- AlB2N3 (P3m1), +0.5% uniaxial strain along [11-20]: optPBE-vdW volume 8 Å³/atom